Simulation summary

Zr(NMe2)4 adsorbed on bare rutile TiO2(110), coverage 0.87 per nm², reacted: split into ZrC6H18N3 (on O and Ti) and C2H6N (on Ti), 1 Zr-N bond opened / rev-vdW-DF2//r2SCAN+rVV10 (remark: not checked against measurements; depends on the slab's thickness; other products may be lower) / reactive chemisorption energy, gas-phase reference (negative = exothermic) -3.55 eV
rutile GeO2 in P42/mnm, F on O's site next to a vacancy of Ge, charge -2, spin 1/2, about Cs symmetry, nucleus: Ge with 6 O at 1.75 to 1.98 Å, 4.32 Å from the atom with the most spin / DD-PBE0 on HSE06 geometries (remark: the isotropic part lacks core polarization) / a_iso(⁷³Ge) 1.25 MHz / ⁷³Ge axial hyperfine parameter b (defined by A∥ = a + 2b) 0.01 MHz
gas-phase dipolar dissociation e⁻ + IrCl → Ir⁺ + Cl⁻ + e⁻ / PBE0-D3(BJ)//ωB97X-D3(BJ) (remark: not checked against measurements; a ground state's spin is unsure) / Eth (thermochemical, 0 K) 8.83 eV
clean W(110), reaction Mo(NtBu)2(NMe2)2 → Mo(NtBu)2(NMe2)* + NMe2* (Mo(NtBu)2(NMe2)2 = bis(tert-butylimido)bis(dimethylamido)molybdenum) at a full inhibitor layer of 3-hexyne (bound by hexyne → C6H9* + ½ H2; 3.4 per nm²), less one molecule per cell,, 1.48 nm² surface unit cell, gas-phase pressure of 10 Pa / transition-state theory on optB88-vdW//r2SCAN+rVV10 (remark: not checked against measurements; a higher saddle may lie on the way; a product has no bond to the surface, and might desorb; other bonds change too; the inhibitors move aside, over an unknown barrier; with estimated vibrations) / log10(r_net / s⁻¹) per site at 150 °C, competing reactions neglected -40.0 / log10(r_net / s⁻¹) per site at 250 °C, competing reactions neglected -33.7 / log10(r_net / s⁻¹) per site at 350 °C, competing reactions neglected -29.3
initially bare m-ZrO2(-111) after adsorption of 0.8 HF/nm², lateral cell area of 1.33 nm² / HSE06//r2SCAN+rVV10 / valence band maximum of the slab relative to vacuum -7.45 eV / vacuum-aligned CBM energy of the slab -2.26 eV
regular O atom near the a-Al2O3/a-InGa3Zn2O8 interface, 0.8 Å into the amorphous InGa3Zn2O8 from interface 2, total charge +1, reaction: O-H → H on another O, sought towards the channel's middle / r²SCAN (remark: one path at one site in one model; an end point may not be fully relaxed; a higher saddle may be missing; the path dips below its start; the reactants have a lower arrangement; not checked against measurements) / forward activation energy 0.21 eV
tetragonal (P42/nmc) Hf0.5Zr0.5O2:Sm with Sm at a cation-site fraction of 18.8% and compensating V_O at an O-site fraction of 4.69%, fully relaxed, single Hf13Zr13Sm6O61 SQS / HSE (remark: not checked against measurements; the tetragonal cell is distorted, and is tetragonal only on average; nearer to cubic than to tetragonal; 4f levels left out) / calculated E_gap (counting any defect levels) 5.49 eV
Mn–Os pair (neutral atoms, isolated), lowest electronic state found, classical scattering, repulsive part of the potential, Os projectile on a stationary Mn target, lab-frame energy / scalar-relativistic r2SCAN (remark: not checked against measurements) / cross-section for nuclear stopping at an energy of 446 eV 607 eV Å² / cross-section for nuclear stopping at an energy of 1339 eV 1220 eV Å² / cross-section for nuclear stopping at an energy of 4463 eV 2400 eV Å² / cross-section for nuclear stopping at an energy of 13388 eV 3990 eV Å²
the reaction AlH3(N(CH3)3)* → AlH3* + N(CH3)3* on Al/Sc-terminated Al3Sc(111) precovered with 16.4 Al per nm², 1.16 nm² cell / rev-vdW-DF2 (remark: this method missed its lab check on clean surfaces' barriers; the surface itself rearranges; the layer rearranges into a lower form than its reference; only an estimate, as no saddle converged) / intrinsic activation energy of the surface step, from the adsorbed reactant 0.64 eV / transition-state energy relative to the gas-phase reactant -0.62 eV / transition-state energy relative to that on the clean surface, both referenced to the gas phase 0.23 eV
Ba5Sn3 in I4/mcm, No. 140, relaxed using the r2SCAN functional / PBEsol + Boltzmann transport with a constant relaxation time (remark: the same calculation in r2SCAN missed its lab check on Hall coefficients for a constant mean free path; so anisotropic that a polycrystal's value can lie far from the mean) / ordinary Hall coefficient R0 at 295 K in a weak field parallel to a (negative for electron-like carriers) -54.4 ×10⁻¹⁰ m³/C / ordinary part of the weak-field Hall coefficient at 295 K for H//c (RH < 0 if electron-like) 86.9 ×10⁻¹⁰ m³/C / ordinary Hall coefficient R0 in the weak-field limit at 295 K, averaged over directions (negative for electron-like carriers) -7.33 ×10⁻¹⁰ m³/C
gaseous PMe2(SMe)⁻, doublet, anion of: (methanethiolato)dimethylphosphine / ωB97X-D3(BJ) (remark: the ion is at best metastable) / charge on the P atom from Hirshfeld population analysis (HPA) -0.11 e / charge per CH3 ligand (Hirshfeld) -0.15 e / Hirshfeld charge on the methanethiolato ligand -0.59 e / P Hirshfeld spin population 0.58 / Hirshfeld fragment spin population per methyl ligand 0.05 / Hirshfeld spin population on the methanethiolato ligand 0.30
Mg3Ir in P63/mmc, No. 194, relaxed using the r2SCAN functional / HSE06 + Boltzmann transport with a constant mean free path (remark: not checked against measurements) / three-axis-averaged transverse orbital Δρ/ρ(0) at Bℓ = 100 T nm (ℓ the mean free path) 1.2 % / three-axis-averaged transverse orbital Δρ/ρ(0) at Bℓ = 1000 T nm (ℓ the mean free path) 30 % / longitudinal Lorentz-force magnetoresistance Δρ/ρ0 (three-axis mean, B × mean free path = 100 T nm) 0.71 % / longitudinal Lorentz-force magnetoresistance Δρ/ρ0 (three-axis mean, B × mean free path = 1000 T nm) 14 %
SiO2 on Si(001) under 1.5% biaxial tension, model's 68 O atoms bonded to two Si in the amorphous SiO2 in a stack / PBEsol on HSE06 geometries (remark: atoms' shifts narrowly missed their lab check; one small model of the interface) / mean O 1s chemical shift (initial state) from the average binding energy in the bulk-like region of the amorphous SiO2 0.05 eV / minimum O 1s binding-energy shift in the initial-state approximation, referenced to the mean line inside the amorphous SiO2 layer -0.25 eV / highest O 1s core-level BE shift excluding final-state effects, referenced to the mean line inside the amorphous SiO2 0.36 eV
gaseous MoO2Cl(NEt2), name: chloro(diethylamido)dioxomolybdenum / ωB97M-V without VV10//ωB97X-D3(BJ) / electric dipole moment 5.08 D
cubic zinc-blende Ga0.75Sc0.25N with 33.3% of the cations substituted by Al, fully relaxed, single Ga20Al16Sc12N48 SQS / DFT-LDA (remark: not checked against measurements) / E − Ewz 60.3 meV per formula unit
elemental silicon, interstitial Sc, charge 0, spin 3/2, about Td symmetry, nucleus: Si with 4 Si at 2.34 to 2.45 Å and 1 Sc at 2.79 Å, 2.79 Å from the atom with the most spin, mean of 6 alike / PBEsol on HSE06 geometries (remark: the ground state is unsure; sensitive to the k-mesh; the isotropic part lacks core polarization) / ²⁹Si isotropic hyperfine coupling constant 0.64 MHz / b(²⁹Si) (A∥ = a + 2b) -2.05 MHz
In-Ga-Zn oxide (amorphous, 1:1:4 metal atomic ratio), Zn atom (bonded to 4 O; to 5 O without the defect; 3.98 Å from the defect) at interstitial H (charge -1; as a hydroxyl; nearest metals In at 2.4 Å, Zn at 2.5 Å, In at 2.6 Å, Zn at 2.6 Å and Ga at 3.5 Å) / HSE06 on r2SCAN geometries (remark: such values missed their lab check; a learned potential made the glass; it may ionize in a larger cell; metals trap two of the electrons, and in HSE06 such forms are almost never as stable as charge +1) / ⁶⁷Zn C_Q -12.4 MHz
gaseous SnCl4(OH2)⁺, doublet, cation of: aquatetrachlorotin / ωB97X-D3(BJ) / zero point energy (ZPE) 0.809 eV / lowest harmonic vibrational wavenumber 60 cm-1 / highest normal-mode frequency (harmonic) 3852 cm-1
antipolar Pbca-ZrO2 with 12.5% of the host cations replaced by erbium and 3.12% of the oxygen sites left vacant to compensate, fully relaxed, single Zr28Er4O62 SQS / r2SCAN+rVV10 (remark: not checked against measurements; 4f levels left out) / calculated E_gap (counting any defect levels) 4.18 eV
a-GaZnO (Ga:Zn = 5:1), Ga atom (bonded to 5 O at 1.82 to 2.17 Å), melt-quench model no. 1, without defects / LAK on r2SCAN geometries (remark: such values missed their lab check; a learned potential made the glass) / NQCC C_Q for Ga-71 -17.6 MHz
exchange reaction Nb(CH3)3Cl2(g) + BH3(g) → NbH(CH3)3Cl(g) + BH2Cl(g) / collision-limit rate theory on ωB97M-V//ωB97X-D3(BJ) (remark: not checked against measurements; no saddle was found, and the real rate may be far lower; the pair may be trapped as a complex) / upper limit to log₁₀ k at 100 °C (high-pressure limit, k in cm³ molecule⁻¹ s⁻¹) -16.9 / upper limit to log₁₀ k at 200 °C (high-pressure limit, k in cm³ molecule⁻¹ s⁻¹) -14.9 / upper limit to log₁₀ k at 300 °C (high-pressure limit, k in cm³ molecule⁻¹ s⁻¹) -13.6 / upper limit to log₁₀ k at 400 °C (high-pressure limit, k in cm³ molecule⁻¹ s⁻¹) -12.6
moly disilicide in I4/mmm, No. 139, free-standing 1.26 nm diameter [100] nanowire, 30-atom Mo10Si20 repeat unit, axial transport at 300 K / r²SCAN (remark: not checked against measurements) / ballistic-limit conductance (chemical potential shift Δμ = -0.2 eV) 8.21 G₀ / ballistic-limit conductance (chemical potential shift Δμ = -0.1 eV) 7.08 G₀ / ballistic-limit conductance (chemical potential shift Δμ = +0.1 eV) 6.78 G₀ / ballistic-limit conductance (chemical potential shift Δμ = +0.2 eV) 7.42 G₀
Si–O bond cleavage in the low-k organosilicate cluster model Si(OSiH3)2(CH3)–OSiH3 by HF with H3PO4 in aqueous solution, 3 additional explicit water molecules, 1 M preassociated etchant, associative pathway / PBE0-D3(BJ)/SMD//B3LYP-D4 (remark: this method missed its lab check; the change with temperature is unreliable) / log10 k (Eyring, per bond, k in s⁻¹, 80 °C, 1 M preassociated etchant) -0.8 / log10 k (Eyring, per bond, k in s⁻¹, 160 °C, 1 M preassociated etchant) -0.2
In-Ga-Zn oxide (amorphous, 4:2:3 metal atomic ratio), Ga atom (bonded to 4 O; 3.32 Å from the defect) at an O vacancy (charge 0; the missing O was bonded to 3 In and 1 Zn; nearest metals In at 1.9 Å, In at 2.2 Å, Zn at 2.3 Å, In at 2.3 Å and Zn at 3.2 Å) / HSE06 on r2SCAN geometries (remark: such values missed their lab check; a learned potential made the glass; it may ionize in a larger cell) / NQCC C_Q for Ga-71 18.4 MHz